First-principles data

When B2 RuZr (space group No. 221) is calculated with LDA, the N(E) within ~0.2 eV of E$_F$ is 0.310 states/eV per atom and the Fermi-surface average of v$_F$ is 6.507 10⁵ m/s.